| Crystal | Space group | System | Theory | Remark | Result |
|---|---|---|---|---|---|
| bare Co(0001) | - | N atom (bonded to N and O, and to Co of the surface) of intact adsorbed N2O, coverage 1.19 per nm² | r2SCAN on r2SCAN+rVV10 geometries | at best metastable, as a reacted form is lower | Bader atomic charge q(N) in the electronic ground state 0.07 e; q_Bader(N) with the core hole (hole charge included) -0.29 e; increase in the adsorbate's Bader electron population with the core hole (an overestimate of the charge transfer) 0.95 |
| V_O–H complex near the interface of Al2O3 with As-terminated In0.5Ga0.5As(001) | - | 2.8 Å inside the amorphous Al2O3 layer from interface 1, the top As-terminated (001) In0.5Ga0.5As face | DFT-HSE06 | one site in one model; not checked against measurements | defect passivation energy with a reservoir of H2 molecules and a mid-gap Fermi level in In0.5Ga0.5As (negative for an exothermic reaction) -0.23 eV |
| Ge(111), with one H on each top Ge atom | - | etch step (*Ge)SiHCl2 + HCl(g) → *GeH + SiHCl3(g) (HCl breaking the last Si-Ge back bond), 1.25 nm² cell | HSE06-D3(BJ)//r2SCAN+rVV10 | its k-points omit Γ, so the gap may be too wide | computed pre-reaction bandgap of the thin slab with surface states 1.82 eV; energy of the highest occupied state of the initial slab, referenced to vacuum -5.11 eV; pre-reaction lowest unoccupied energy level of the slab with respect to vacuum -3.29 eV; computed electronic band gap of the thin slab in the transition structure, with surface states included 1.81 eV; computed thin-slab E_gap incl. surface states after reaction and desorption of any volatile product 1.82 eV; highest occupied eigenvalue of the reacted slab, referenced to the vacuum level, with no gas-phase products present -4.87 eV |
| amorphous indium-zinc oxide (1:5 In:Zn) | - | O atom (bonded to 1 In and 3 Zn; 3.19 Å from the defect) at interstitial H (charge +1; as a hydroxyl; nearest metals Zn at 2.3 Å, Zn at 2.4 Å, Zn at 2.6 Å, Zn at 2.7 Å and Zn at 2.8 Å) | DFT-r2SCAN | such values missed their lab check; a learned potential made the glass; includes a lasting rearrangement of the glass | ¹⁷O C_Q -0.82 MHz; quadrupolar asymmetry parameter ηQ 0.56 |
| CdTe (space group F-43m) doped with 9.0×10²⁰ cm⁻³ I occupying 6.25% of the Te sublattice | - | periodic dopant array, charge state q = 0, cell fixed to the undoped r2SCAN+rVV10 lattice, no SOC | TASK on r2SCAN geometries | the same calculation in HSE06 missed its lab check; the sampled k-points may miss some valleys | absorption-edge blueshift for the pristine host with as many added electrons and a uniform compensating background 1.104 eV; optical effective mass of the undoped host with the same number of electrons added in a jellium background 0.416 m_e; unscreened plasma energy ħω_p of the undoped host at the same electron density in jellium 1.73 eV |
| zinc-blende SiGe | - | Hg_Si, an ordered alloy, charge -1, spin 1/2, about Cs symmetry, nucleus: Si with 4 Ge at 2.39 to 2.41 Å, 6.15 Å from the atom with the most spin, mean of 2 alike | DD-PBE0 on HSE06 geometries | sensitive to the k-mesh | net unpaired spin inside the atomic Voronoi polyhedron 0.029 electrons |
| amorphous In-Ga-Zn-O (In:Ga:Zn = 5:1:3) | - | H atom (neighbours Zn at 1.68 Å (which has 4 O), In at 1.94 Å (5 O); nearest O at 2.27 and 2.52 Å) at interstitial H (charge -1; as H on metal; nearest metals Zn at 1.7 Å, In at 1.9 Å, In at 2.7 Å, In at 3.3 Å and Ga at 3.3 Å) | DFT-r2SCAN | such values missed their lab check, which had only other elements; a learned potential made the glass; usually not the lowest form at this charge; the sign means little, as η is near 1 | ²H quadrupolar coupling constant (C_Q) 0.037 MHz; quadrupolar asymmetry parameter ηQ 0.93 |
| amorphous Ga-Zn oxide (Ga:Zn = 2:1) | - | O atom (bonded to 1 Ga and 2 Zn; 3.33 Å from the defect) at an O vacancy (charge 0; the missing O was bonded to 2 Ga and 1 Zn; nearest metals Ga at 1.4 Å, Ga at 1.7 Å, Zn at 2.1 Å, Ga at 3.5 Å and Ga at 3.8 Å) | DFT-r2SCAN | such values missed their lab check; a learned potential made the glass | ¹⁷O C_Q 5.53 MHz; quadrupolar asymmetry parameter ηQ 0.49 |
| amorphous gallium-zinc oxide (1:5 Ga:Zn) | - | 12 Ga atoms, melt-quench model no. 7, without defects | LAK on r2SCAN geometries | such values missed their lab check; a learned potential made the glass | all-site mean magnitude of C_Q (eQV_zz/h) for ⁷¹Ga 15.4 MHz; ⟨abs(C_Q)⟩ of ⁷¹Ga over the 11 sites with 4 Ga–O bonds each 15.5 MHz |
| amorphous indium-gallium oxide (1:5 In:Ga) | - | Ga atom (bonded to 4 O; 2.77 Å from the defect) at interstitial H (charge +1; as a hydroxyl; nearest metals Ga at 2.3 Å, In at 2.4 Å, Ga at 2.5 Å, In at 2.7 Å and Ga at 2.8 Å) | DFT-r2SCAN | not checked against measurements; a learned potential made the glass; without the cell's charged background, about 0.2 eV higher per unit of positive charge; with the core hole its sign may differ | Ga 1s BE shift (initial state only) vs. mean Ga BE of the defect-free film 0.92 eV; defect-induced initial-state shift in the Ga 1s binding energy of the same atom 0.06 eV |
| the aqueous equilibrium [Ge(OH)6]²⁻ + C7H6O3 ⇌ [Ge(C7H4O3)(OH)4]²⁻ + 2 H2O | - | ligand, in any protonation state: salicylate | ωB97M-V/C-PCM//B3LYP-D4 with no outer waters | not checked against measurements, and ωB97M-V/SMD's mean absolute error on binding constants is 9.3 log units | log10 equilibrium constant (25 °C) 16.0 |
| reaction Ir(CH2CHCHCH2)Cp(g) + 1/2 CH3CH2OH(g) → Ir(s) + CpH(g) + CH2CHCHCH2(g) + 1/2 CH3CHO(g) | - | - | rev-vdW-DF2 | this method missed its lab check, putting depositions too far uphill | ΔE_elec of reaction -0.19 eV; thermodynamic driving force as ΔG of reaction at 200 °C, each gas at 1 bar -1.20 eV; thermodynamic driving force as ΔG of reaction at 300 °C, each gas at 1 bar -1.39 eV; thermodynamic driving force as ΔG of reaction at 400 °C, each gas at 1 bar -1.58 eV |
| the gas-phase abstraction Pt(MeCp)(CH3)3 + CF3 → Pt(cyclo[C(CH2)CHCHCHCH])(CH3)3 + CHF3 | - | - | transition-state theory with Eckart tunneling on ωB97M-V//ωB97X-D3(BJ) | not checked against measurements | log10 of the high-pressure-limit rate constant (cm³ molecule⁻¹ s⁻¹) at 100 °C -17.5; log10 of the high-pressure-limit rate constant (cm³ molecule⁻¹ s⁻¹) at 200 °C -17.0; log10 of the high-pressure-limit rate constant (cm³ molecule⁻¹ s⁻¹) at 300 °C -16.5; log10 of the high-pressure-limit rate constant (cm³ molecule⁻¹ s⁻¹) at 400 °C -16.2 |
| ZnO | - | N_O-Cu_Zn pair, charge +3, spin 1/2, about Cs symmetry, nucleus: Cu with 2 O at 1.81 Å and 1 N at 1.88 Å, part of the defect, 1.88 Å from the atom with the most spin | PBEsol on HSE06 geometries | may be spin-contaminated | net unpaired spin inside the atomic Voronoi polyhedron -0.016 electrons |
| Si(110) with one F on each top Si atom | - | etch step (*Si)SiF3 + Cl(g) → *Si• + SiClF3(g) (Cl• breaking the last Si-Si back bond; once the site has reacted with 2 F2), surface area of 1.25 nm² per cell | transition-state theory on HSE06-D3(BJ)//r2SCAN+rVV10 with a CCSD(T) cluster correction | this method missed its lab check on barriers; a barrierless path may exist; semilocal DFT tends to lower or remove radicals' barriers; without the halogen atom's spin-orbit coupling | log10 of the rate per empty site in s⁻¹ for gas-phase reactant at 1 Torr crossing the barrier at 25 °C -3.3; log10 of the rate per empty site in s⁻¹ for gas-phase reactant at 1 Torr crossing the barrier at 250 °C 0.0; log10 of the rate per empty site in s⁻¹ for gas-phase reactant at 1 Torr crossing the barrier at 600 °C 1.9 |
| cubic BAs | F-43m | Cl_i, charge state +1, free-carrier scattering neglected, defect concentration 1 × 10²⁰ cm⁻³, T = 300 K, RTA | r2SCAN + T-matrix and Boltzmann transport | this method missed its lab check on dopants that give free carriers; rough, as an atom is too loosely held to be harmonic | phonon frequency at 50% cumulative lattice thermal conductivity 3.1 THz; cutoff phonon mean free path for 50% accumulation of κ_lat 290 nm |
| amorphous InGaZnO4 generated with a cooling rate of 270 K/ps | - | O atom (bonded to 1 Ga and 2 Zn; 3.74 Å from the defect) at interstitial H (charge -1; as a hydroxyl; nearest metals Zn at 2.3 Å, Zn at 2.4 Å, In at 3.0 Å, Ga at 3.0 Å and In at 3.0 Å) | DFT-r2SCAN | such values missed their lab check; a learned potential made the glass; metals trap two of the electrons, and in HSE06 such forms are almost never as stable as charge +1 | ¹⁷O C_Q 5.29 MHz; quadrupolar asymmetry parameter ηQ 0.54 |
| amorphous In-Ga-Zn-O (In:Ga:Zn = 2:3:1) | - | 102 O atoms, melt-quench model no. 6, without defects | LAK on r2SCAN geometries | such values missed their lab check; a learned potential made the glass | average absolute nuclear quadrupole coupling constant C_Q of ¹⁷O across all sites 3.83 MHz; mean absolute ¹⁷O quadrupolar coupling constant C_Q over the 68 sites coordinated by 3 metal atoms 4.54 MHz; mean absolute ¹⁷O quadrupolar coupling constant C_Q over the 33 sites coordinated by 4 metal atoms 2.33 MHz |
| vitreous WO3 | - | reaction W-O + H2O → W-OH + H-O of one molecule with one W-O bond, for one 1.76 Å W–O bond chosen for its low-energy transition state, attacked W coordinated by 5 O, leaving O by 2 W, W–O–W angle 126° | rev-vdW-DF2 on r2SCAN+rVV10 geometries | barely checked against measurements; a learned potential made the glass; other bonds change too; its cells are open ones, with large voids; probably about 0.2 eV too low, to judge by coupled cluster on molecules; the search is unsure in glasses with a metal | relative TS energy ΔETS (w.r.t. the gas-phase reactant and guest-free glass) -0.32 eV; activation barrier ΔE‡ referenced to the molecule's most stable precursor state at the bond 0.39 eV |
| the reaction CH2CCH2* + O* → CH2CCH* + OH* on Pt(111) | - | - | harmonic transition-state theory on optB88-vdW//rev-vdW-DF2 | the same calculation in rev-vdW-DF2 missed its lab check on barriers | base-10 logarithm of the per-site forward rate constant in s⁻¹ at 200 °C and unit coverages 0.2; base-10 logarithm of the per-site forward rate constant in s⁻¹ at 300 °C and unit coverages 2.5; base-10 logarithm of the per-site forward rate constant in s⁻¹ at 400 °C and unit coverages 4.0; common logarithm of the rate constant of the back reaction in s⁻¹ per site, at 300 °C and unit coverages 3.0 |
| GaN | - | Fe_Ga-F_N pair, charge +1, Cs symmetry, atom: the defect's F, with 3 Ga as neighbours | RPBE at r2SCAN's lattice | - | highest single-atom vibrational wavenumber with all other atoms frozen 292 cm^-1 |
| gaseous GeH2FCl | - | name: chlorofluorogermane | G0W0@ωB97X-D3(BJ)//ωB97X-D3(BJ) | - | electron binding energy of occupied level 7, numbered downward from the highest with degenerate levels taken together 15.7 eV; electron binding energy of occupied level 8, numbered downward from the highest with degenerate levels taken together 19.6 eV |
| six-coordinate site of α-AlF3(01-12) | - | reaction Al* + 3 F* + 2 Al(CH3)3(g) → Al vacancy + 3 AlF(CH3)2(g) at a top Al atom (originally bonded to 6 F), surface area of 1.92 nm² per cell | r2SCAN+rVV10 | this method missed its lab check on which materials etch | overall reaction energy per removed atom 5.22 eV |
| arsenic dangling bond with two Ga back-bond neighbors near the interface between Al2O3 and As-terminated GaAs(001) | - | 0.7 Å into the GaAs from interface 1, the upper As-terminated (001) face of GaAs against Al2O3, total charge -1, reaction: As-H + H in a bond of the channel → bare As + H2 | DFT-HSE06 | one path at one site in one model; the bonds that change differ from those named; the H2 is bound to the site; an end point may not be fully relaxed; more than one step, with one saddle converged; not checked against measurements | energy of the transition state relative to the neutral dangling bond alone, H2 in the gas and an electron at the conduction edge of GaAs 0.06 eV |
| gaseous PbMe2 | - | name: dimethyllead | binary-encounter-Bethe (BEB) theory on G0W0 levels//ωB97X-D3(BJ) | not checked against measurements; too low, as an outer core shell is left out | total electron-impact ionization cross section Q_ion(70 eV) 11.7 Å²; total electron-impact ionization cross section Q_ion(100 eV) 10.9 Å²; total electron-impact ionization cross section Q_ion(200 eV) 8.09 Å²; total electron-impact ionization cross section Q_ion(500 eV) 4.52 Å²; total electron-impact ionization cross section Q_ion(1000 eV) 2.69 Å² |
| cubic diamond (C) | - | Sn_C-Be_C pair, charge +1, spin 1/2, about Cs symmetry, nucleus: C with 3 C at 1.52 to 1.56 Å, 1 Be at 1.70 Å and 1 Sn at 2.25 Å, 3.11 Å from the atom with the most spin, mean of 2 alike | r2SCAN on HSE06 geometries | in a test radical the isotropic part was over 25% off the all-electron value | carbon-13 contact hyperfine coupling 23.2 MHz; dipolar ¹³C hyperfine coupling constant T (A∥ = a_iso + 2T) 9.30 MHz |
| gas-phase dissociative electron capture by [MoO2Cl2(thf)] producing [MoO2Cl2]⁻ and neutral tetrahydrofuran | - | thf: tetrahydrofuran | ωB97M-V//ωB97X-D3(BJ) | not checked against measurements | thermochemical threshold Eth(0 K) -2.20 eV |
| amorphous In-Ga oxide (In:Ga = 1:1) | - | O atom (bonded to 1 In and 3 Ga; 2.39 Å from the defect) at an O vacancy with one H 3.0 Å away (charge +1; as H on metal; the missing O was bonded to 2 In and 2 Ga; the metals nearest to the vacant site are In at 2.2 Å, Ga at 2.4 Å, Ga at 2.4 Å, In at 2.8 Å and Ga at 3.4 Å) | DFT-r2SCAN | not checked against measurements; a learned potential made the glass; without the cell's charged background, about 0.2 eV higher per unit of positive charge; with the core hole its sign may differ | O 1s BE shift (initial state only) vs. mean O BE of the defect-free film 0.04 eV; defect-induced initial-state shift in the O 1s binding energy of the same atom -0.05 eV |
| HfO2:Gd (Pca2₁, 12.5% cation-site substitution, 3.12% of O sites vacant for charge balance) | - | (111) epitaxial film, biaxial strain of -2%, alloy modelled by one Hf28Gd4O62 SQS, spatially uniform switching by oxygen transit through the metal planes, via Pbcm | HSE06 on r2SCAN+rVV10 geometries | not checked against measurements | ferroelectric switching energy barrier 202.8 meV per formula unit |
| PbZr0.5Ti0.5O3(001) thin-film capacitor (polar tetragonal P4mm phase) with O-terminated IrO2(101) electrodes at zero bias (short circuit) | - | 11 cation planes thick, ending in (Zr,Ti)O2, ordered alloy, rutile IrO2 strained to fit the film, abrupt single-domain model, planes counted from the interface that the polarization points away from | r2SCAN+rVV10 | not checked against measurements; the electrode is strained by up to 5.9%; an electrode reconstructed | polar cation–anion off-centring along the film normal in cation layer 7 0.25 Å; polar cation–anion off-centring along the film normal in cation layer 8 0.32 Å; polar cation–anion off-centring along the film normal in cation layer 9 0.28 Å; polar cation–anion off-centring along the film normal in cation layer 10 0.33 Å; polar cation–anion off-centring along the film normal in cation layer 11 0.14 Å |
| bare Mo(110) | - | C atom (bonded to 3 H and N; one of 8 alike) of intact adsorbed Hf(NMe2)4, coverage 0.89 per nm² | r2SCAN ΔSCF on r2SCAN+rVV10 geometries | not checked against measurements | initial-state part of the C 1s shift (relative to C bonded to 3 H and N in gaseous Hf(NMe2)4, a mean over 8 such atoms, after adding the adsorbate-free surface's work function) 1.83 eV |
| cubic AlIr | Pm-3m | neutral V_Ir | RPBE on r2SCAN geometries | not checked against measurements | E_f (bulk Ir reference) 0.56 eV |